First-principles data

PBE0-D3(BJ)//ωB97X-D3(BJ) run on dissociation of SiF4(NH3) into SiF3(NH3) and F in the gas phase (remark: not checked against measurements) finished: bond dissociation energy (BDE) at 0 K = 6.59 eV
ωB97M-V//ωB97X-D3(BJ) run on the gas-phase dissociation SiHMeCl → SiMeCl + H (remark: not checked against measurements) finished: bond dissociation energy (BDE) at 0 K = 2.29 eV
B2GP-PLYP-D3(BJ)//ωB97X-D3(BJ) run on gas-phase dissociation PEt2 → PEt + C2H5 (remark: not checked against measurements) finished: bond dissociation energy (BDE) at 0 K = 2.71 eV
ωB97M-V//ωB97X-D3(BJ) run on dissociation of VOF2 into VF2 and O in the gas phase (remark: not checked against measurements; unsure, as CCSD(T) disagrees) finished: bond dissociation energy (BDE) at 0 K = 5.56 eV
r2SCAN-D4//ωB97X-D3(BJ) run on the gas-phase dissociation WCl5(SH) → WCl4(SH) + Cl (remark: not checked against measurements) finished: bond dissociation energy (BDE) at 0 K = 2.07 eV
PBE0-D3(BJ)//ωB97X-D3(BJ) run on the gas-phase dissociation GaMe2(OH) → GaMe(OH) + CH3 (remark: not checked against measurements) finished: bond dissociation energy (BDE) at 0 K = 3.07 eV
B2GP-PLYP-D3(BJ)//ωB97X-D3(BJ) run on gas-phase dissociation ZrCl4(NHMe2) → ZrCl4 + HNMe2 (remark: not checked against measurements) finished: bond dissociation energy (BDE) at 0 K = 1.17 eV
PBE0-D3(BJ)//ωB97X-D3(BJ) run on dissociation of SiS2 into SiS and S in the gas phase (remark: not checked against measurements) finished: bond dissociation energy (BDE) at 0 K = 3.56 eV
ωB97M-V//ωB97X-D3(BJ) run on gas-phase dissociation BMe3(NMe3) → BMe2(NMe3) + CH3 (remark: not checked against measurements) finished: bond dissociation energy (BDE) at 0 K = 4.14 eV
r2SCAN-D4//ωB97X-D3(BJ) run on the gas-phase dissociation CF3CH2 → CF3 + CH2, parent molecule: 2,2,2-trifluoroethyl radical (remark: not checked against measurements) finished: bond dissociation energy (BDE) at 0 K = 4.36 eV
ωB97M-V//ωB97X-D3(BJ) run on the gas-phase dissociation AlCl3(C2H4) → AlCl3 + C2H4 (remark: not checked against measurements) finished: bond dissociation energy (BDE) at 0 K = 0.57 eV
r2SCAN-D4//ωB97X-D3(BJ) run on dissociation of PtCl2(CO)2 into PtCl(CO)2 and Cl in the gas phase (remark: not checked against measurements) finished: bond dissociation energy (BDE) at 0 K = 3.37 eV
CCSD(T)//ωB97X-D3(BJ) run on gas-phase dissociation PH2(OSiMe3) → PH2 + OSiMe3 (remark: not checked against measurements) finished: bond dissociation energy (BDE) at 0 K = 3.99 eV
CCSD(T)//ωB97X-D3(BJ) run on the gas-phase dissociation MnH(CO)3 → Mn(CO)3 + H (remark: not checked against measurements; some of this molecule's thresholds have a large triples correction; a ground state's spin is unsure; spin-contaminated) finished: bond dissociation energy (BDE) at 0 K = 2.59 eV
ωB97M-V//ωB97X-D3(BJ) run on dissociation of NBr2 into NBr and Br in the gas phase (remark: not checked against measurements) finished: bond dissociation energy (BDE) at 0 K = 1.49 eV
ωB97M-V//ωB97X-D3(BJ) run on gas-phase dissociation HfF4(py) → HfF3(py) + F, py: pyridine (remark: not checked against measurements) finished: bond dissociation energy (BDE) at 0 K = 6.67 eV
B2GP-PLYP-D3(BJ)//ωB97X-D3(BJ) run on the gas-phase dissociation HfCpH3 → HfCpH2 + H (remark: not checked against measurements) finished: bond dissociation energy (BDE) at 0 K = 3.30 eV
PBE0-D3(BJ)//ωB97X-D3(BJ) run on unimolecular gas-phase decomposition of C2F3Cl to CFCl + CF2, parent molecule: chlorotrifluoroethylene (remark: not checked against measurements) finished: bond dissociation energy (BDE) at 0 K = 3.85 eV
PBE0-D3(BJ)//ωB97X-D3(BJ) run on dissociation of PFCl2 into PFCl and Cl in the gas phase (remark: not checked against measurements) finished: bond dissociation energy (BDE) at 0 K = 3.44 eV
B2GP-PLYP-D3(BJ)//ωB97X-D3(BJ) run on gas-phase dissociation Si(OMe)2(OEt) → Si(OMe)(OEt) + OCH3 (remark: not checked against measurements) finished: bond dissociation energy (BDE) at 0 K = 2.86 eV
PBE0-D3(BJ)//ωB97X-D3(BJ) run on dissociation of CoCl2(C2H4) into CoCl(C2H4) and Cl in the gas phase (remark: not checked against measurements) finished: bond dissociation energy (BDE) at 0 K = 2.99 eV
ωB97M-V//ωB97X-D3(BJ) run on dissociation of CH2OH into HOCH and H in the gas phase, parent molecule: hydroxymethyl radical (remark: not checked against measurements) finished: bond dissociation energy (BDE) at 0 K = 3.44 eV
CCSD(T)//ωB97X-D3(BJ) run on dissociation of IrO2F2 into IrO2F and F in the gas phase (remark: not checked against measurements; some of this molecule's thresholds have a large triples correction) finished: bond dissociation energy (BDE) at 0 K = 1.88 eV
B2GP-PLYP-D3(BJ)//ωB97X-D3(BJ) run on homolytic cleavage of the C–Br bond in gaseous CBr (remark: not checked against measurements) finished: bond dissociation energy (BDE) at 0 K = 3.28 eV
r2SCAN-D4//ωB97X-D3(BJ) run on the gas-phase dissociation SnH2(py) → SnH2 + pyridine, py: pyridine (remark: not checked against measurements) finished: bond dissociation energy (BDE) at 0 K = 1.01 eV
ωB97M-V//ωB97X-D3(BJ) run on gas-phase dissociation MoO2Cl(NEtMe) → MoO2Cl + NEtMe (remark: not checked against measurements) finished: bond dissociation energy (BDE) at 0 K = 3.53 eV
ωB97M-V//ωB97X-D3(BJ) run on gas-phase dissociation AlMe2(NMe2) → AlMe2 + NMe2 (remark: not checked against measurements) finished: bond dissociation energy (BDE) at 0 K = 4.14 eV
r2SCAN-D4//ωB97X-D3(BJ) run on unimolecular gas-phase decomposition of PtBr(CO)2 to PtBr(CO) + CO (remark: not checked against measurements) finished: bond dissociation energy (BDE) at 0 K = 1.48 eV
r2SCAN-D4//ωB97X-D3(BJ) run on dissociation of NH2I into NHI and H in the gas phase (remark: not checked against measurements) finished: bond dissociation energy (BDE) at 0 K = 3.78 eV
CCSD(T)//ωB97X-D3(BJ) run on gas-phase dissociation InMe2(iPr) → InMe(iPr) + CH3 (remark: not checked against measurements) finished: bond dissociation energy (BDE) at 0 K = 2.67 eV
r2SCAN-D4//ωB97X-D3(BJ) run on the gas-phase dissociation Me2SO2 → CH3SO2CH2 + H, parent molecule: dimethyl sulfone (remark: not checked against measurements) finished: bond dissociation energy (BDE) at 0 K = 4.21 eV
ωB97M-V//ωB97X-D3(BJ) run on dissociation of GaCl2I into GaCl2 and I in the gas phase (remark: not checked against measurements) finished: bond dissociation energy (BDE) at 0 K = 2.81 eV